{"formula": "α-cristobalite SiO2(101) slab bearing 4.9 single silanols (≡Si-OH) per square nanometer of surface", "case": "band of the Hf-O stretch of OH bonded to Hf (mixed with the bend of OH bonded to Hf; the 3rd highest in wavenumber of 3 such; 2 modes per cell) at the reacting site before the step Hf-O-H* + TiCl4 → Hf-O-TiCl3* + HCl (earlier: HfCl4 binds at O-H and loses Cl as HCl, then H2O replaces the grafted group's Cl with OH, releasing HCl (three times)), lateral cell size 1.6 nm²", "xc": "r²SCAN+rVV10", "remark": "not checked against measurements", "integrated IR absorption intensity per cell, polarised along the surface normal [km/mol]": 13}